DFT-r2SCAN gives Sr2MgPt3Sn4 in P-4m2 a calculated band gap with SOC of 0.00 eV.
DFT-HSE06 gives AuGeSiP3 in Cm a calculated band gap with SOC of 0.00 eV.
DFT-r2SCAN gives Y2Pt6B in R-3m a calculated band gap with SOC of 0.00 eV.
DFT-r2SCAN predicts that Ag12TeO7 in R-3 has a calculated band gap with SOC of 0.00 eV.
DFT-HSE06 gives BaZr4Te8 in R-3m a calculated band gap with SOC of 0.00 eV.
DFT-HSE06 gives ScRe2O6 in P21/c a calculated band gap with SOC of 0.00 eV.
DFT-r2SCAN gives TaW2 in Cmcm a calculated band gap with SOC of 0.00 eV.
DFT-r2SCAN predicts that TiV2W in Fm-3m has a calculated band gap with SOC of 0.00 eV.
DFT-r2SCAN predicts that Pd3In2Sb2 in P21/c has a calculated band gap with SOC of 0.00 eV.
DFT-r2SCAN predicts that MgHf2Zn6 in P6/mmm has a calculated band gap with SOC of 0.00 eV.
DFT-HSE06 predicts that Pd4Au3Sb in I4/mmm has a calculated band gap with SOC of 0.00 eV.
DFT-r2SCAN predicts that YMg3Pt2 in Pmc21 has a calculated band gap with SOC of 0.00 eV.
DFT-r2SCAN predicts that TiMnIr2 in Fm-3m has a calculated band gap with SOC of 0.00 eV.
DFT-r2SCAN gives Th2S3 (thorium sesquisulfide) in Pnma a calculated band gap with SOC of 0.00 eV.
DFT-HSE06 gives Hf3SnN2 in P63/mmc a calculated band gap with SOC of 0.00 eV.
r2SCAN+rVV10 gives K2Pa2PuTe6 in C2/m a calculated band gap with SOC of 0.00 eV.
DFT-r2SCAN gives Y2RhIrB2N2 in P-4m2 a calculated band gap with SOC of 0.00 eV.
r2SCAN+rVV10 predicts that K3La2PaS6 in C2/m has a calculated band gap with SOC of 0.00 eV.
DFT-r2SCAN predicts that Cu5Au2Si in I4/mmm has a calculated band gap with SOC of 0.00 eV.
DFT-r2SCAN gives ordered Hf0.7Zr0.3 in Immm a calculated band gap with SOC of 0.00 eV.
DFT-r2SCAN predicts that Hf2Rh5Sn in Pbam has a calculated band gap with SOC of 0.00 eV.
DFT-r2SCAN gives Hf3Fe2Rh in P4/mmm a calculated band gap with SOC of 0.00 eV.
DFT-r2SCAN predicts that Ba2PtSi3 in Fmmm has a calculated band gap with SOC of 0.00 eV.
DFT-r2SCAN gives Ca3HfRh4 in P4/mmm a calculated band gap with SOC of 0.00 eV.